DFT results

formula	system	theory	remark	result
amorphous InGaZnO_x (In/Ga/Zn molar ratio 4/1/1)	O atom (bonded to 3 In and 1 Ga; 2.97 Å from the defect) at interstitial H (charge +1; as a hydroxyl; nearest metals Ga at 2.3 Å, Ga at 2.6 Å, In at 2.7 Å, Zn at 3.2 Å and In at 3.2 Å)	LAK on r2SCAN geometries	such values missed their lab check; a learned potential made the glass	quadrupole coupling C_Q of ¹⁷O -2.70 MHz
a-InGaO (In:Ga = 3:1)	O atom (bonded to 2 In and 2 Ga; 3.99 Å from the defect) at interstitial H (charge +1; as a hydroxyl; nearest metals Ga at 2.2 Å, In at 2.6 Å, In at 3.0 Å, Ga at 3.1 Å and In at 3.2 Å)	HSE06 on r2SCAN geometries	such values missed their lab check; a learned potential made the glass	quadrupole coupling C_Q of ¹⁷O 2.69 MHz
a-GaZnO (Ga:Zn = 1:5)	O atom (bonded to 1 Ga and 2 Zn; 3.37 Å from the defect) at an O vacancy holding two H (charge +2; as one H on metal and a hydroxyl; the missing O was bonded to 2 Ga and 1 Zn; nearest metals Ga at 1.7 Å, Zn at 2.0 Å, Ga at 2.9 Å, Zn at 3.0 Å and Ga at 3.3 Å)	HSE06 on r2SCAN geometries	such values missed their lab check; a learned potential made the glass	quadrupole coupling C_Q of ¹⁷O -4.82 MHz
amorphous InGaZnO_x (In/Ga/Zn molar ratio 3/2/1)	O atom (bonded to 3 In; 3.19 Å from the defect) at interstitial H (charge -1; as H on metal; nearest metals Zn at 1.7 Å, In at 2.0 Å, Ga at 3.0 Å, In at 3.3 Å and Zn at 3.4 Å)	LAK on r2SCAN geometries	such values missed their lab check; a learned potential made the glass; usually not the lowest form at this charge; includes a lasting rearrangement of the glass	quadrupole coupling C_Q of ¹⁷O 5.37 MHz
amorphous In-Zn oxide (In:Zn = 2:1)	O atom (bonded to 1 In and 3 Zn; to 2 In and 2 Zn without the defect; 2.72 Å from the defect) at an O vacancy holding two H (charge +2; as one H on metal and a hydroxyl; the missing O was bonded to 1 In and 2 Zn; nearest metals Zn at 1.7 Å, In at 2.1 Å, Zn at 2.5 Å, In at 3.4 Å and In at 3.5 Å)	LAK on r2SCAN geometries	such values missed their lab check; a learned potential made the glass	quadrupole coupling C_Q of ¹⁷O -2.00 MHz
amorphous InGaZnO_x (In/Ga/Zn molar ratio 1/1/4)	O atom (bonded to 1 Ga and 2 Zn at 1.82 to 1.98 Å), defect-free quenched configuration #6	LAK on r2SCAN geometries	such values missed their lab check; a learned potential made the glass	quadrupole coupling C_Q of ¹⁷O 4.41 MHz
a-InGaO (In:Ga = 1:1)	O atom (bonded to 3 In and 1 Ga at 1.87 to 2.45 Å), defect-free quenched configuration #5	r2SCAN with semicore states	such values missed their lab check; a learned potential made the glass	quadrupole coupling C_Q of ¹⁷O 2.62 MHz
a-InGaO (In:Ga = 2:1)	O atom (bonded to 2 In and 1 Ga at 1.86 to 2.17 Å), defect-free quenched configuration #6	r2SCAN with semicore states	such values missed their lab check; a learned potential made the glass	quadrupole coupling C_Q of ¹⁷O 4.58 MHz
amorphous InGaZnO_x (In/Ga/Zn molar ratio 1/4/1)	O atom (bonded to 1 In and 2 Ga at 1.79 to 2.19 Å), defect-free quenched configuration #4	r2SCAN with semicore states	such values missed their lab check; a learned potential made the glass; the sign means little, as η is near 1	quadrupole coupling C_Q of ¹⁷O 3.76 MHz
a-InZnO (In:Zn = 1:3)	O atom (bonded to 1 In and 3 Zn; 2.56 Å from the defect) at an O vacancy holding one H (charge -1; as H on metal; the missing O was bonded to 1 In and 3 Zn; nearest metals In at 1.7 Å, Zn at 1.9 Å, Zn at 2.0 Å, Zn at 2.2 Å and Zn at 3.1 Å)	HSE06 on r2SCAN geometries	such values missed their lab check; a learned potential made the glass; it may ionize in a larger cell; metals trap two of the electrons, and in HSE06 such forms are almost never as stable as charge +1	quadrupole coupling C_Q of ¹⁷O -1.38 MHz
amorphous In-Ga-Zn oxide (In:Ga:Zn = 3:1:2)	O atom (bonded to 1 In, 1 Ga and 2 Zn; 2.88 Å from the defect) at an O vacancy holding two H (charge 0; as two H on metals; the missing O was bonded to 1 In and 2 Zn; nearest metals Zn at 2.0 Å, In at 2.0 Å, Zn at 2.3 Å, In at 3.2 Å and Ga at 3.5 Å)	r²SCAN	such values missed their lab check; a learned potential made the glass	quadrupole coupling C_Q of ¹⁷O 2.21 MHz; field-gradient asymmetry η 0.35
a-InZnO (In:Zn = 1:1)	O atom (bonded to 1 In and 3 Zn; 3.66 Å from the defect) at an O vacancy (charge 0; the missing O was bonded to 1 In and 3 Zn; nearest metals In at 1.9 Å, Zn at 2.0 Å, Zn at 2.3 Å, Zn at 2.4 Å and In at 2.9 Å)	LAK on r2SCAN geometries	such values missed their lab check; a learned potential made the glass; it may ionize in a larger cell	quadrupole coupling C_Q of ¹⁷O 1.69 MHz